Relaxed structures from a DFT study of an ordered monolayer of the thiol C12H26S (R-SH → RS* + ½ H2, R = dodecyl) on bare CoSi2(111), ending in a Si-Co-Si trilayer

They can include metastable forms, forms that only their symmetry keeps from distorting, and reference structures, such as a clean host or a free molecule. Many lattices were held, and may come from another functional. Learned potentials proposed many of the starting structures, and made any amorphous part.

A slab (24 C, 9 Co, 50 H, 2 S and 18 Si atoms), relaxed in rev-vdW-DF2 with the first 9 atoms held:
103
Lattice="-5.6293 3.2501 0 0 -6.5001 0 0 0 42" pbc="T T F"
Si -1.876 -3.25 1
Si -3.753 0 1
Si 0 0 1
Co 0 -4.333 1.766
Co -1.877 -1.083 1.766
Co -3.753 2.167 1.766
Si -3.753 -2.167 2.532
Si 0 -2.167 2.532
Si -1.877 1.083 2.532
Si -5.624 -1.095 4.043
Si -1.887 -1.087 4.044
Si -3.767 2.14 4.042
Co -1.87 -5.408 4.889
Co -3.754 -2.2 4.886
Co -0.026 -2.175 4.908
Si -3.755 -0.011 5.644
Si -1.883 -3.261 5.727
Si -0.004 -0.006 5.702
Si -1.838 -5.417 7.174
Si -3.729 -2.225 7.17
Si -0.049 -2.168 7.2
Co -3.761 -0.014 7.936
Co -0.025 0.011 8.086
Co -1.91 -3.258 8.198
Si -5.56 -1.063 8.63
Si -1.977 -1.052 8.622
Si -3.769 2.082 8.607
S -1.408 -4.12 10.294
S -5.115 2.675 10.254
H -3.268 -2.626 11.276
H -4.767 -1.679 11.355
C -4.344 -2.684 11.485
H -1.302 -2.059 11.593
H -5.37 0.354 11.562
C -0.826 -3.047 11.677
C -4.668 -3.285 12.855
H -0.134 -0.178 12.925
H -4.243 2.194 12.903
H -0.732 -4.74 13.009
H -2.259 -3.9 13.041
C -1.174 -3.734 12.986
H -3.103 -2.34 14.035
H -4.611 -1.464 14.04
C -4.193 -2.481 14.071
C -0.706 -2.931 14.2
H -1.133 -1.911 14.162
H -5.239 0.463 14.154
C -4.586 -3.163 15.386
H -0.054 -0.058 15.404
H -4.164 2.313 15.405
H -0.667 -4.619 15.538
H -2.177 -3.751 15.542
C -1.087 -3.603 15.513
C -4.153 -2.413 16.648
H -3.062 -2.267 16.638
H -4.57 -1.395 16.636
H -1.069 -1.814 16.733
H -5.176 0.557 16.735
C -0.645 -2.836 16.755
C -4.561 -3.115 17.945
H -0.029 -0.009 17.956
H -4.138 2.362 17.959
H -0.632 -4.551 18.062
H -2.14 -3.679 18.059
C -1.05 -3.533 18.05
C -4.133 -2.37 19.212
H -3.042 -2.224 19.204
H -4.551 -1.351 19.2
C -0.623 -2.788 19.312
H -1.046 -1.765 19.3
H -5.154 0.606 19.304
H -0.011 -6.465 20.517
H -4.121 -4.095 20.52
C -4.543 -3.072 20.506
H -0.617 -4.514 20.61
H -2.126 -3.641 20.607
C -1.035 -3.496 20.601
C -4.115 -2.329 21.774
H -3.024 -2.183 21.767
H -1.026 -1.724 21.838
H -4.534 -1.312 21.767
H -5.136 0.646 21.84
C -0.604 -2.748 21.859
H -4.103 -4.065 23.062
H -5.625 -3.187 23.06
C -4.528 -3.043 23.06
H -0.584 -4.448 23.198
H -2.091 -3.568 23.201
C -1 -3.429 23.169
C -4.111 -2.316 24.339
H -3.022 -2.167 24.337
H -0.95 -1.613 24.326
H -4.534 -1.302 24.338
H -5.066 0.75 24.323
C -0.532 -2.634 24.389
C -4.529 -3.048 25.614
H -4.081 -4.054 25.665
H -5.622 -3.178 25.662
C -0.885 -3.241 25.745
H -0.478 -4.256 25.854
H -1.972 -3.31 25.889
H -4.218 -2.497 26.516
H -0.48 -2.631 26.568

A slab (24 C, 9 Co, 50 H, 2 S and 18 Si atoms), relaxed in rev-vdW-DF2 with the first 9 atoms held:
103
Lattice="-5.6293 3.2501 0 0 -6.5001 0 0 0 42" pbc="T T F"
Si -1.876 -3.25 1
Si -3.753 0 1
Si 0 0 1
Co 0 -4.333 1.766
Co -1.877 -1.083 1.766
Co -3.753 2.167 1.766
Si -3.753 -2.167 2.532
Si 0 -2.167 2.532
Si -1.877 1.083 2.532
Si -0.005 -4.361 4.041
Si -1.871 -1.086 4.041
Si -3.768 2.156 4.044
Co -3.733 -2.162 4.889
Co -0.012 -2.206 4.89
Co -1.899 1.086 4.913
Si -5.626 3.24 5.618
Si -1.88 -3.258 5.723
Si -3.758 -0.008 5.716
Si -3.702 -2.169 7.176
Si -5.617 1.02 7.177
Si -1.922 1.101 7.206
Co -0.012 -0.004 7.888
Co -1.907 -3.245 8.183
Co -3.795 0 8.155
Si -5.623 -1.171 8.632
Si -1.809 -1.071 8.604
Si -3.877 2.224 8.617
S -1.315 -3.856 10.335
S -2.939 -0.151 10.262
H -3.095 -2.303 11.425
H -1.016 -1.675 11.409
H -5.126 0.677 11.366
H -4.635 -1.433 11.479
C -0.576 -2.673 11.555
C -3.546 -1.31 11.568
C -3.105 -0.586 12.845
H -2.011 -0.436 12.797
H -3.516 0.44 12.813
C -0.915 -3.291 12.92
H -0.496 -4.313 12.961
H -2.01 -3.44 12.973
C -0.451 -2.497 14.144
H -0.87 -1.48 14.107
H -4.99 0.897 14.102
C -3.464 -1.217 14.187
H -3.037 -2.227 14.266
H -4.552 -1.354 14.268
H -1.866 -0.197 15.238
H -3.379 0.677 15.239
C -2.958 -0.341 15.34
H -0.405 -4.177 15.53
H -1.923 -3.302 15.532
C -0.827 -3.155 15.481
H -0.777 -1.327 16.629
H -4.899 1.053 16.628
C -0.359 -2.343 16.691
C -3.268 -0.88 16.733
H -2.843 -1.889 16.845
H -4.354 -1.017 16.846
H -1.652 0.167 17.731
H -3.169 1.042 17.732
C -2.745 0.026 17.848
H -0.281 -3.963 18.144
H -1.8 -3.086 18.144
C -0.705 -2.944 18.058
H -0.624 -1.062 19.117
H -4.746 1.319 19.116
C -0.204 -2.075 19.215
C -3.046 -0.497 19.251
H -2.623 -1.506 19.368
H -4.131 -0.635 19.369
H -1.427 0.553 20.236
H -2.945 1.431 20.236
C -2.519 0.415 20.358
C -0.516 -2.618 20.611
H -0.089 -3.633 20.725
H -1.61 -2.756 20.725
H -0.415 -0.701 21.605
H -4.537 1.681 21.606
C -5.622 1.541 21.727
C -2.817 -0.1 21.765
H -2.394 -1.108 21.887
H -3.902 -0.238 21.886
H -1.196 -5.545 22.742
H -2.715 -4.668 22.741
C -2.288 0.817 22.867
C -0.286 -2.215 23.141
H -1.377 -2.352 23.271
H -5.487 0.021 23.272
H -0.174 -0.281 24.094
H -4.297 2.101 24.094
C -5.379 1.965 24.232
C -2.584 0.305 24.278
H -2.162 -0.703 24.393
H -3.668 0.168 24.395
H -0.959 -5.156 25.305
H -2.495 -4.271 25.309
C -2.053 -5.279 25.379
C -0.033 -1.776 25.652
H -1.115 -1.883 25.833
H -5.207 0.487 25.836
H -2.278 0.826 26.382
H -5.265 2.17 26.407

A slab (24 C, 9 Co, 50 H, 2 S and 18 Si atoms), relaxed in rev-vdW-DF2 with the first 9 atoms held:
103
Lattice="-5.6293 3.2501 0 0 -6.5001 0 0 0 42" pbc="T T F"
Si -1.876 -3.25 1
Si -3.753 0 1
Si 0 0 1
Co 0 -4.333 1.766
Co -1.877 -1.083 1.766
Co -3.753 2.167 1.766
Si -3.753 -2.167 2.532
Si 0 -2.167 2.532
Si -1.877 1.083 2.532
Si -5.629 -1.111 4.042
Si -1.885 -1.079 4.045
Si -3.78 2.151 4.043
Co -1.895 -5.4 4.889
Co -3.738 -2.178 4.909
Co -0.024 -2.202 4.887
Si -0.012 -0.015 5.636
Si -1.883 -3.262 5.732
Si -3.761 -0.002 5.692
Si -3.71 -2.172 7.2
Si -0.037 -2.23 7.175
Si -1.923 1.093 7.178
Co -5.628 3.226 7.924
Co -3.739 0.02 8.062
Co -1.86 -3.26 8.237
Si -5.628 -1.188 8.597
Si -1.798 -1.043 8.6
Si -3.821 2.192 8.646
S -4.294 -0.501 10.205
S -2.446 -4.091 10.436
H -0.627 -2.453 10.733
H -4.769 1.706 11.051
C -5.244 0.724 11.154
H -4.214 -2.837 11.558
H -2.652 -2.026 11.714
C -3.15 -3.004 11.794
C -5.23 0.268 12.595
H -0.111 -3.959 12.687
H -4.185 0.086 12.911
C -2.985 -3.585 13.209
H -1.295 -1.815 13.267
H -3.465 1.93 13.276
H -5.412 2.29 13.315
H -1.925 -3.767 13.431
C -0.231 -1.947 13.507
H -4.663 -2.488 14.066
H -3.145 -1.619 14.124
C -3.583 -2.625 14.268
C -0.056 -2.319 14.967
H -0.501 -3.317 15.153
H -4.606 0.801 15.182
C -3.394 -3.035 15.741
H -1.729 -1.177 15.701
H -0.221 -0.304 15.702
H -3.841 -4.024 15.915
C -0.655 -1.293 15.911
H -2.324 -3.17 15.955
H -5.07 -1.897 16.54
H -3.554 -1.021 16.548
C -3.988 -2.021 16.738
C -0.449 -1.654 17.373
H -0.883 -2.653 17.572
H -4.996 1.477 17.573
H -0.611 -6.138 18.12
H -2.119 -0.512 18.119
C -3.785 -2.383 18.219
C -1.044 -0.628 18.326
H -4.219 -3.373 18.42
H -2.711 -2.503 18.424
H -5.459 -1.236 19.001
H -3.943 -0.36 19.001
C -4.377 -1.359 19.2
C -0.835 -0.992 19.789
H -1.269 -1.992 19.986
H -5.381 2.135 19.987
H -0.989 -5.484 20.57
H -2.498 0.145 20.569
C -4.172 -1.714 20.679
C -1.422 0.024 20.763
H -4.607 -2.702 20.886
H -3.098 -1.832 20.884
H -0.218 -3.81 21.435
H -4.329 0.315 21.434
C -4.766 -0.681 21.643
C -1.194 -0.373 22.218
H -1.627 -1.377 22.394
H -0.109 -0.502 22.393
H -1.33 -4.895 23.076
C -4.578 -1.007 23.129
H -2.837 0.737 23.082
C -1.757 0.607 23.243
H -5.014 -1.991 23.354
H -3.508 -1.119 23.354
H -0.642 -3.091 23.799
H -4.757 1.044 23.793
C -5.196 0.059 24.04
C -1.487 0.148 24.675
H -1.941 -0.839 24.867
H -0.405 0.04 24.859
H -1.886 0.854 25.418
C -5.036 -0.204 25.537
H -5.493 -1.161 25.83
H -3.977 -0.239 25.83
H -5.518 0.589 26.131

A slab (24 C, 9 Co, 50 H, 2 S and 18 Si atoms), relaxed in rev-vdW-DF2 with the first 9 atoms held:
103
Lattice="-5.6293 3.2501 0 0 -6.5001 0 0 0 42" pbc="T T F"
Si -1.876 -3.25 1
Si -3.753 0 1
Si 0 0 1
Co 0 -4.333 1.766
Co -1.877 -1.083 1.766
Co -3.753 2.167 1.766
Si -3.753 -2.167 2.532
Si 0 -2.167 2.532
Si -1.877 1.083 2.532
Si -0.011 -4.355 4.041
Si -1.878 -1.086 4.043
Si -3.776 2.168 4.041
Co -3.742 -2.16 4.915
Co -0.005 -2.199 4.889
Co -1.908 1.093 4.888
Si -0.014 -0.008 5.623
Si -1.881 -3.255 5.718
Si -3.759 -0.003 5.72
Si -0.019 -2.223 7.175
Si -3.713 -2.144 7.206
Si -1.933 1.092 7.174
Co -5.626 -3.248 7.894
Co -1.845 -3.242 8.165
Co -3.729 0.019 8.173
Si -0.017 -4.414 8.626
Si -1.767 -1.022 8.607
Si -3.83 2.19 8.62
S -2.686 -3.412 10.293
S -4.305 -0.615 10.309
H -0.481 -2.612 11.398
H -2.514 0.911 11.405
H -4.59 1.537 11.444
H -0.975 -4.721 11.457
C -2.062 -4.599 11.566
C -5.028 0.536 11.566
C -2.475 -3.922 12.879
H -3.57 -3.773 12.867
H -2.063 -2.895 12.88
H -5.076 -1.158 12.903
H -3.564 -0.287 12.915
C -4.659 -0.134 12.897
H -0.983 -4.759 14.211
C -2.074 -4.618 14.177
H -0.546 -2.513 14.178
C -5.085 0.596 14.171
H -2.495 0.866 14.211
H -4.665 1.612 14.18
C -2.533 -3.825 15.407
H -3.629 -3.676 15.366
H -2.114 -2.801 15.366
H -5.072 -1.175 15.433
H -3.557 -0.299 15.432
C -4.653 -0.151 15.441
C -2.156 -4.475 16.737
H -0.524 -2.542 16.736
C -5.063 0.561 16.731
H -4.645 1.579 16.734
H -1.066 -4.62 16.781
H -2.576 1.008 16.781
H -3.711 -3.535 17.926
H -2.193 -2.658 17.925
C -2.614 -3.682 17.963
H -5.066 -1.186 18.023
H -3.547 -0.309 18.023
C -4.645 -0.162 18.014
H -1.139 -4.494 19.318
C -2.229 -4.347 19.284
H -0.536 -2.518 19.263
C -5.075 0.584 19.279
H -2.646 1.136 19.32
H -4.658 1.602 19.262
C -2.677 -3.567 20.521
H -3.775 -3.42 20.49
H -2.255 -2.543 20.489
H -5.097 -1.133 20.608
H -3.577 -0.256 20.607
C -4.675 -0.109 20.583
C -2.287 -4.245 21.834
H -0.579 -2.441 21.8
C -5.119 0.661 21.828
H -4.701 1.678 21.799
H -1.197 -4.392 21.862
H -2.704 1.238 21.862
C -2.73 -3.475 23.079
H -3.828 -3.328 23.053
H -2.309 -2.451 23.053
C -4.729 -0.013 23.145
H -5.151 -1.037 23.177
H -3.632 -0.16 23.177
H -0.64 -2.336 24.34
H -4.765 1.785 24.339
H -1.245 -4.31 24.404
C -2.334 -4.163 24.386
C -5.181 0.769 24.38
H -2.751 1.32 24.402
C -2.776 -3.401 25.634
H -3.871 -3.276 25.663
H -2.337 -2.389 25.663
C -4.794 0.102 25.699
H -5.235 -0.905 25.784
H -3.702 -0.018 25.784
H -2.474 -3.921 26.557
H -5.133 0.689 26.566

A slab (24 C, 12 Co, 50 H, 2 S and 24 Si atoms), relaxed in rev-vdW-DF2 with the first 12 atoms held:
112
Lattice="-7.5057 0 0 0 -6.5001 0 0 0 42" pbc="T T F"
Si -5.629 -3.25 1
Si -1.876 -3.25 1
Si -3.753 0 1
Si 0 0 1
Co -3.753 -4.333 1.766
Co 0 -4.333 1.766
Co -5.629 -1.083 1.766
Co -1.877 -1.083 1.766
Si -5.629 -5.417 2.532
Si -1.877 -5.417 2.532
Si -3.753 -2.167 2.532
Si 0 -2.167 2.532
Si -3.755 -4.347 4.043
Si -0.002 -4.321 4.038
Si -5.626 -1.071 4.037
Si -1.874 -1.097 4.043
Co -5.649 -5.406 4.906
Co -1.863 -5.43 4.87
Co -7.485 -2.155 4.906
Co -3.766 -2.18 4.87
Si -0.001 -6.498 5.748
Si -1.874 -3.257 5.684
Si -5.627 -3.249 5.747
Si -3.753 -0.007 5.683
Si -5.654 -5.375 7.204
Si -1.869 -5.435 7.165
Si -3.759 -2.185 7.166
Si -7.48 -2.125 7.204
Co -3.763 -6.499 7.993
Co -1.865 -3.25 7.993
Co -5.609 -3.279 8.148
Co -0.018 -0.029 8.148
Si -3.678 -4.388 8.647
Si -1.949 -1.138 8.646
Si -0.05 -4.3 8.658
Si -5.576 -1.049 8.659
S -7.328 -5.717 10.337
S -5.809 -2.466 10.338
H -2.201 -5.961 10.848
H -3.43 -2.708 10.843
C -1.353 -5.461 11.344
H -1.544 -4.374 11.334
C -4.279 -2.216 11.347
H -4.092 -1.128 11.349
H -3.884 -4.779 12.308
H -1.743 -1.51 12.322
H -5.63 -4.565 12.412
H -7.502 -1.297 12.434
C -1.135 -5.975 12.76
C -4.493 -2.746 12.757
C -4.676 -4.257 12.88
C -0.953 -0.986 12.895
H -0.273 -5.455 13.218
H -5.354 -2.231 13.221
H -2.019 -5.669 13.353
H -3.608 -2.445 13.351
H -1.631 -3.448 14.014
H -4.001 -0.224 13.994
H -7.392 -3.261 14.202
H -5.748 -0.04 14.169
C -4.636 -4.69 14.346
C -1.002 -1.412 14.363
C -4.778 -6.191 14.574
C -0.86 -2.911 14.598
H -3.682 -4.35 14.796
H -1.96 -1.071 14.805
H -5.429 -4.16 14.907
H -0.214 -0.878 14.927
H -1.66 -5.314 15.789
H -3.988 -2.097 15.766
H -5.736 -1.939 15.935
H -7.417 -5.155 15.966
C -0.985 -3.281 16.077
C -4.664 -0.065 16.053
C -4.773 -1.56 16.331
H -3.697 -6.192 16.445
C -0.877 -4.776 16.358
H -1.954 -2.908 16.463
H -5.441 -6.027 16.627
H -0.211 -2.742 16.656
H -3.971 -3.94 17.501
H -1.681 -0.655 17.524
H -5.72 -3.792 17.659
H -7.439 -0.505 17.694
C -0.997 -5.132 17.84
C -4.66 -1.918 17.813
C -4.763 -3.418 18.072
C -0.894 -0.132 18.1
H -1.961 -4.756 18.233
H -3.697 -1.541 18.211
H -0.213 -4.603 18.414
H -5.447 -1.39 18.384
H -3.973 -5.816 19.168
H -1.687 -2.53 19.185
H -5.723 -5.675 19.314
H -7.445 -2.387 19.354
C -4.664 -3.81 19.547
C -1.003 -0.524 19.575
C -4.771 -5.321 19.752
C -0.898 -2.035 19.78
H -3.705 -3.447 19.965
H -1.965 -0.162 19.986
H -5.459 -3.299 20.125
H -0.212 -0.013 20.158
C -4.684 -5.757 21.213
C -1.003 -2.472 21.239
H -0.93 -3.568 21.338
H -4.754 -0.354 21.312
H -3.729 -5.441 21.667
H -1.965 -2.16 21.68
H -5.498 -5.313 21.81
H -0.199 -2.026 21.848

A slab (24 C, 12 Co, 50 H, 2 S and 24 Si atoms), relaxed in rev-vdW-DF2 with the first 12 atoms held:
112
Lattice="3.7529 6.5001 0 -3.7529 6.5001 0 0 0 42" pbc="T T F"
Si 0 0 1
Si -1.876 3.25 1
Si 1.877 3.25 1
Si 0 6.5 1
Co 0 2.167 1.766
Co -1.877 5.417 1.766
Co 1.876 5.417 1.766
Co 0 8.667 1.766
Si 0 4.333 2.532
Si -1.877 7.583 2.532
Si 1.876 7.583 2.532
Si 0 10.834 2.532
Si 0.005 2.157 4.038
Si -1.872 5.407 4.038
Si 1.886 5.415 4.054
Si 0.01 8.665 4.054
Co -0.009 4.322 4.87
Co -1.885 7.572 4.87
Co 1.895 7.593 4.912
Co 0.019 10.843 4.912
Si -0.001 0.002 5.745
Si -1.877 3.253 5.745
Si 0.006 6.501 5.671
Si -1.871 9.751 5.671
Si 0.011 4.313 7.15
Si -1.865 7.562 7.15
Si 1.909 7.595 7.223
Si 0.032 10.845 7.223
Co 0.009 6.495 7.987
Co -1.868 9.745 7.987
Co -0.002 0.021 8.162
Co -1.878 3.272 8.162
Si 1.818 5.388 8.639
Si -0.058 8.638 8.638
Si 0.055 2.188 8.66
Si -1.821 5.438 8.661
S -1.256 2.766 10.389
S -3.132 6.017 10.39
H 0.722 4.106 10.602
H -1.155 7.357 10.601
H -0.709 5.009 11.132
H -2.585 8.26 11.133
C -0.201 4.039 11.206
C -2.077 7.29 11.206
H 0.396 7.128 12.29
H -1.482 10.374 12.29
C 0.151 3.697 12.655
C -1.724 6.948 12.655
H 0.168 2.605 12.811
H 1.523 5.375 12.801
H -1.706 5.855 12.81
H -0.355 8.627 12.803
C 1.525 4.287 12.997
C -0.351 7.538 12.997
H -0.621 4.085 13.346
H -2.498 7.333 13.345
H 2.22 7.367 13.973
H 0.342 10.615 13.973
C 1.984 4.024 14.428
C 0.109 7.275 14.428
H 1.532 8.903 14.487
H -0.345 12.151 14.486
H 0.083 6.188 14.631
H -1.795 9.438 14.632
C 1.512 7.817 14.697
C -0.365 11.066 14.697
H 1.27 4.478 15.142
H -0.606 7.728 15.142
H 0.365 1.133 15.667
H -1.512 4.381 15.668
C 2.004 7.566 16.121
C 0.127 10.816 16.121
H -0.31 2.682 16.161
H -2.187 5.931 16.16
H 1.972 6.483 16.337
H 0.095 9.733 16.337
C -0.342 1.599 16.382
C -2.219 4.849 16.382
H 1.3 8.03 16.838
H -0.577 11.28 16.838
H 0.381 4.664 17.346
H -1.494 7.915 17.346
C 0.15 1.357 17.809
H 1.591 2.97 17.828
C -1.728 4.607 17.809
H -0.286 6.22 17.828
H 0.118 0.275 18.029
H -1.759 3.525 18.03
C -0.318 5.14 18.061
C -2.194 8.39 18.061
H -0.553 1.825 18.526
H -2.43 5.076 18.525
H 2.279 4.917 18.973
H 0.404 8.168 18.975
H 1.661 6.494 19.448
C 0.186 4.913 19.486
C -1.69 8.163 19.486
H -0.215 9.744 19.45
H 0.137 3.835 19.726
C 1.614 5.42 19.699
H -1.738 7.084 19.725
C -0.263 8.67 19.7
H -0.494 5.408 20.205
H -2.371 8.657 20.204
C 2.139 5.199 21.115
C 0.262 8.449 21.117
H 1.315 8.76 21.213
H -0.56 12.011 21.21
H 2.076 4.138 21.399
H 0.198 7.388 21.401
H 1.557 5.771 21.854
H -0.322 9.02 21.855

A slab (24 C, 12 Co, 50 H, 2 S and 24 Si atoms), relaxed in rev-vdW-DF2 with the first 12 atoms held:
112
Lattice="-7.5057 0 0 0 -6.5001 0 0 0 42" pbc="T T F"
Si -5.629 -3.25 1
Si -1.876 -3.25 1
Si -3.753 0 1
Si 0 0 1
Co -3.753 -4.333 1.766
Co 0 -4.333 1.766
Co -5.629 -1.083 1.766
Co -1.877 -1.083 1.766
Si -5.629 -5.417 2.532
Si -1.877 -5.417 2.532
Si -3.753 -2.167 2.532
Si 0 -2.167 2.532
Si -7.503 -4.341 4.041
Si -3.749 -4.348 4.038
Si -5.621 -1.066 4.047
Si -1.88 -1.124 4.058
Co -5.621 -5.38 4.893
Co -1.879 -5.449 4.853
Co -7.479 -2.177 4.888
Co -3.773 -2.197 4.901
Si -1.866 -3.265 5.625
Si -7.486 -0.006 5.633
Si -3.753 -0.015 5.655
Si -5.636 -3.245 5.776
Si -1.844 -5.464 7.147
Si -5.6 -5.37 7.192
Si -7.491 -2.182 7.216
Si -3.786 -2.202 7.224
Co -1.888 -3.26 7.905
Co -7.471 -0.003 7.912
Co -3.727 -0.01 7.949
Co -5.667 -3.256 8.236
Si -0.099 -4.37 8.637
Si -5.594 -1.017 8.609
Si -3.634 -4.404 8.696
Si -1.866 -1.116 8.724
S -4.853 -3.533 10.343
H -5.698 -5.803 10.515
S -1.205 -0.848 10.802
H -1.613 -3.226 10.956
C -5.492 -5.001 11.244
H -6.453 -4.701 11.695
C -1.646 -2.404 11.691
H -3.5 -5.626 11.779
H -2.684 -2.313 12.055
C -4.47 -5.442 12.279
H -4.964 -1.048 12.289
H -7.148 -2.691 12.448
H -0.991 -4.815 12.832
C -0.678 -2.666 12.84
H -4.302 -4.628 13.01
C -4.902 -0.212 13.013
H -5.922 -0.086 13.425
C -1.003 -3.979 13.561
H -0.709 -1.829 13.563
H -2.905 -0.633 13.728
H -2.039 -3.937 13.95
C -3.931 -0.563 14.138
H -4.282 -2.697 14.151
H -6.512 -4.337 14.328
H -0.373 -6.426 14.721
C -0.044 -4.287 14.712
H -3.905 -6.228 14.867
C -4.28 -1.854 14.871
H -5.315 -1.791 15.262
C -0.379 -5.587 15.445
H -0.056 -3.448 15.435
H -2.285 -2.215 15.629
H -1.415 -5.534 15.833
H -3.636 -4.302 16.045
C -3.32 -2.163 16.018
H -5.891 -5.96 16.205
C -6.926 -5.902 16.594
H -7.26 -1.54 16.619
H -3.327 -1.318 16.735
C -3.652 -3.455 16.76
H -4.69 -3.405 17.142
H -6.93 -5.058 17.313
C -7.264 -0.695 17.336
H -1.658 -3.791 17.535
H -0.794 -0.636 17.724
H -2.986 -5.891 17.939
C -2.697 -3.749 17.915
H -5.27 -1.063 18.098
H -6.632 -3.141 18.523
C -6.306 -1.003 18.486
H -2.72 -2.904 18.631
C -3.021 -5.045 18.655
H -4.065 -5.008 19.024
C -6.646 -2.291 19.234
H -6.309 -0.155 19.2
H -1.033 -5.351 19.455
H -0.179 -2.234 19.613
C -2.078 -5.332 19.822
H -2.316 -0.976 19.815
H -4.661 -2.665 20.015
H -6.063 -4.719 20.443
C -5.698 -2.591 20.396
H -2.124 -4.493 20.545
C -2.385 -0.144 20.542
H -3.435 -0.134 20.889
H -5.7 -1.736 21.101
C -6.055 -3.87 21.153
H -0.398 -0.432 21.4
H -7.089 -3.788 21.537
C -1.453 -0.413 21.723
H -4.061 -4.277 21.94
H -1.674 -1.379 22.205
C -5.097 -4.171 22.304
H -1.549 -6.127 22.489
H -5.367 -5.103 22.825
H -5.104 -3.357 23.047

A slab (24 C, 15 Co, 50 H, 2 S and 30 Si atoms), relaxed in rev-vdW-DF2 with the first 15 atoms held:
121
Lattice="-9.3821 3.2501 0 0 -6.5001 0 0 0 42" pbc="T T F"
Si -5.629 -3.25 1
Si -1.876 -3.25 1
Si -7.506 0 1
Si -3.753 0 1
Si 0 0 1
Co -3.753 -4.333 1.766
Co 0 -4.333 1.766
Co -5.629 -1.083 1.766
Co -1.877 -1.083 1.766
Co -7.506 2.167 1.766
Si -1.877 -5.417 2.532
Si -7.506 -2.167 2.532
Si -3.753 -2.167 2.532
Si 0 -2.167 2.532
Si -5.629 1.083 2.532
Si -3.77 -4.364 4.043
Si -9.376 -1.092 4.034
Si -5.606 -1.11 4.042
Si -1.854 -1.085 4.055
Si -7.516 2.166 4.053
Co -1.872 -5.397 4.887
Co -3.724 -2.193 4.873
Co -7.499 -2.14 4.893
Co -9.374 1.057 4.935
Co -5.66 1.051 4.885
Si -5.624 -3.267 5.666
Si -9.376 -3.246 5.684
Si -3.757 -0.007 5.674
Si -1.862 -3.251 5.76
Si -7.515 0 5.781
Si -1.889 -5.404 7.184
Si -3.705 -2.208 7.162
Si -7.463 -2.148 7.191
Si -5.666 1.03 7.194
Si -9.371 1.034 7.263
Co -5.616 -3.271 7.965
Co -3.767 -0.034 7.984
Co -9.381 3.236 7.976
Co -1.908 -3.249 8.218
Co -7.52 -0.009 8.271
Si -3.832 -4.393 8.626
Si -0.003 -4.433 8.726
Si -1.9 -1.004 8.656
Si -7.509 2.253 8.656
Si -5.522 -1.183 8.761
S -1.393 -3.905 10.388
S -6.854 -0.523 10.422
H -5.287 1.328 10.491
H -0.065 -1.901 10.674
H -2.458 -1.322 11.344
C -5.86 0.787 11.263
C -0.659 -2.53 11.358
H -7.475 2.208 11.409
H -5.393 -3.047 11.914
H -5.137 0.245 11.896
C -1.724 -1.711 12.078
H -0.538 0.094 12.095
H -9.352 0.242 12.076
C -6.716 1.746 12.071
C -5.891 -3.634 12.711
H -2.29 -2.354 12.779
C -1.078 -0.542 12.825
H -7.546 -2.266 12.918
H -2.808 0.756 12.901
H -7.272 1.198 12.855
H -5.084 -4.07 13.332
H -5.459 -0.992 13.548
H -0.31 -0.931 13.523
C -6.768 -2.718 13.564
C -2.07 0.32 13.604
H -0.822 -4.419 13.657
H -7.31 -3.329 14.314
C -6.007 -1.609 14.286
H -2.644 -0.314 14.309
C -1.373 -5.059 14.374
H -7.731 -0.315 14.48
H -3.097 -3.76 14.559
H -5.23 -2.055 14.938
H -0.599 -5.498 15.035
H -5.702 1.07 15.049
C -6.923 -0.717 15.124
C -2.31 -4.19 15.211
H -1.063 -2.422 15.194
C -6.198 0.438 15.812
H -2.841 -4.824 15.949
C -1.579 -3.061 15.937
H -7.434 -1.336 15.887
H -7.924 1.729 16.038
H -3.279 -1.742 16.171
H -5.383 0.033 16.443
H -0.776 -3.492 16.568
H -5.872 -3.427 16.642
C -7.119 1.305 16.671
C -2.489 -2.191 16.804
H -1.216 -0.444 16.795
C -6.385 -4.063 17.389
H -7.63 0.667 17.418
H -3.017 -2.829 17.54
C -1.738 -1.081 17.537
H -8.126 -2.798 17.636
H -3.453 0.215 17.797
H -5.584 -4.495 18.021
H -6.087 -1.406 18.135
H -0.941 -1.53 18.162
H -1.398 -4.936 18.309
C -7.296 -3.192 18.255
C -2.632 -0.204 18.413
C -6.564 -2.024 18.918
H -7.773 2.681 19.034
C -1.876 -5.559 19.088
H -8.319 -0.753 19.185
H -3.122 -0.83 19.185
H -3.594 -4.246 19.389
H -5.736 -2.417 19.538
H -1.049 -5.976 19.691
C -7.478 -1.151 19.778
C -2.765 -4.684 19.971
H -6.935 -0.294 20.207
H -2.199 -3.854 20.423
H -7.91 -1.728 20.612
H -3.212 -5.272 20.789
